First-principles data

Formula; System; Functional; Remark; Result
an isolated pair of neutral N and Tl atoms; lowest electronic state found, classical scattering by the repulsive part of the potential, by centre-of-mass energy; scalar-relativistic MP2; not checked against measurements; "diffusion cross-section Q⁽¹⁾ at E = 100 eV 3.05 Å²; diffusion cross-section Q⁽¹⁾ at E = 300 eV 1.84 Å²; diffusion cross-section Q⁽¹⁾ at E = 1000 eV 0.942 Å²; diffusion cross-section Q⁽¹⁾ at E = 3000 eV 0.447 Å²"
amorphous mixed oxide of indium, gallium and zinc in the atomic proportions 1:1:2; "In atom (neighbours O at 2.06, 2.13, 2.16, 2.32 and 2.34 Å; nearest metal Zn at 2.98 Å; 2.13 Å from the defect) at an O vacancy (charge +1; the missing O was bonded to 2 In, 1 Ga and 1 Zn; nearest metals Ga at 1.9 Å, In at 2.1 Å, Zn at 2.5 Å, In at 2.7 Å and Ga at 3.0 Å)"; r²SCAN; "a learned potential made the glass; this form is never the stable one in HSE06"; "integrated s spin density within the atom's PAW sphere 0.027 electrons; p contribution to the atom's net spin in its projector augmented-wave (PAW) sphere 0.022 electrons; d-projected spin population within the atomic PAW sphere 0.007 electrons"
cyclo[C(CH2CH3)(SiI3)CHCHCHCH]/CsCl-type RuSi(110) (Ru/Si termination); -; r²SCAN+rVV10//rev-vdW-DF2; the same calculation in rev-vdW-DF2 missed its lab check on binding energies; "Gibbs free energy change on adsorption (harmonic) at 200 °C and 10 Pa -0.08 eV; Gibbs free energy change on adsorption (harmonic) at 300 °C and 10 Pa 0.21 eV; Gibbs free energy change on adsorption (harmonic) at 400 °C and 10 Pa 0.50 eV"
a-InZnO (In:Zn = 1:3); "O atom (bonded to 1 In and 3 Zn; 3.83 Å from the defect) at an O vacancy (charge +2; the missing O was bonded to 1 In and 3 Zn; nearest metals Zn at 2.0 Å, Zn at 2.3 Å, In at 2.6 Å, Zn at 2.7 Å and Zn at 3.3 Å)"; HSE06 on r²SCAN geometries; "such values missed their lab check; a learned potential made the glass"; oxygen-17 quadrupolar coupling C_Q -1.18 MHz
product complex of the gas-phase oxygen transfer RhCl(PF3) + N2O → RhOCl(PF3) + N2; triplet; r²SCAN-D4//ωB97X-D3(BJ); not checked against measurements; ΔH(298 K) relative to separated reactants -212.2 kJ mol⁻¹
NH2⁺ + Ti(NH2)2 + 2e⁻ fragmentation channel of gas-phase Ti(NH2)3 under electron impact; -; PBE0-D3(BJ)//ωB97X-D3(BJ); not checked against measurements; reaction threshold energy from thermochemistry at 0 K 15.08 eV
orthorhombic GeSe; C interstitial (C_{i}); DD-RSH-CAM; -; "nearest-neighbour C–Se distance, charge state +2 1.94 Å; nearest-neighbour C–Se distance, charge state +1 1.94 Å; nearest-neighbour C–Se distance, charge state 0 1.93 Å; nearest-neighbour C–Se distance, charge state -2 1.92 Å"
adsorbate-free Co(0001); etch step HF(g) → F (on 3 Co) + H (on 3 Co) (HF breaking its H-F bond), 0.84 nm² cell; transition-state theory on r²SCAN+rVV10; not checked against measurements; "log10 of the gas-surface reaction rate per open site in s⁻¹ at 1 Torr and 25 °C, gas phase as the initial state 0.9; log10 of the gas-surface reaction rate per open site in s⁻¹ at 1 Torr and 250 °C, gas phase as the initial state 2.1; log10 of the gas-surface reaction rate per open site in s⁻¹ at 1 Torr and 600 °C, gas phase as the initial state 2.8; log10(k/s⁻¹) from the adsorbed state at 25 °C 5.8; log10(k/s⁻¹) from the adsorbed state at 250 °C 8.4"
gas-phase dissociation CHF=CH → CHF + CH; parent molecule: 2-fluorovinyl radical; CCSD(T)//ωB97X-D3(BJ); not checked against measurements; BDE(0 K) 6.27 eV
polar Pca2₁ phase of ZrO2 with 12.5 cat.% Y and compensating vacancies on 3.12% of O sites; (001) film at +2% biaxial strain, one quasi-random Zr28Y4O62 cell; r²SCAN+rVV10; a more distorted form of the stress-free polar phase is lower; "Z*(Y), mean 3.98 e; Z*(Zr), mean 5.28 e; Z*(O), mean -2.64 e"
an α-In2Se3-type monolayer of In2S3; at +2% biaxial strain, in a form that is polar, but stacked as AbBaC, on the polar form's lattice; GGA-PBEsol; not checked against measurements; relative energy with respect to the polar structure 4.42 meV per 5-atom cell
the gas-phase reaction CuCp(C2H4) → CuCp + C2H4; -; ωB97M(2)//PBE0-D3(BJ); this method missed its lab check; bond dissociation enthalpy at 298 K 198.2 kJ mol⁻¹
isolated Al2O3(100) slab of 6 cation layers built from the θ phase (C2/m); indexed on a 11.8 × 2.9 × 5.6 Å cell, bare; r²SCAN+rVV10; not checked against measurements; "specific surface energy (mean of both faces) 1.0 J m-2; energy relative to the bulk α (corundum, R-3c) phase 246.0 meV per cation; energy of the crystal that it was cut from relative to the bulk α (corundum, R-3c) phase 76.9 meV per cation; magnitude of the vacuum potential step across the slab 0.00 eV"
gaseous CClBrI2; name: bromochlorodiiodomethane; PBE0-D3(BJ)//ωB97X-D3(BJ); -; VIE 9.05 eV
aqueous conversion of [In(C3H2O4)2(H2O)2]⁻ (octahedral, singlet, ligand bound by 4 carboxyl O) to [In(C3H2O4)2(H2O)3]⁻ (octahedral, singlet, ligand bound by 3 carboxyl O); "balanced by liquid water; ligand, in any protonation state: malonate"; PBE0-D3(BJ)/SMD//B3LYP-D4 with no outer waters; "not checked against measurements; a structure keeps a stray imaginary mode"; change in standard Gibbs free energy at 25 °C 20.5 kJ mol⁻¹
gaseous c-C5HF7⁻; doublet, anion of: 1,3,3,4,4,5,5-heptafluorocyclopentene; ωB97X-D3(BJ); -; "minimum C-C bond length 1.427 Å; C-C bond length (max.) 1.556 Å; C–H bond length 1.091 Å; shortest C–F bond length 1.362 Å; length of the longest C–F bond 1.417 Å"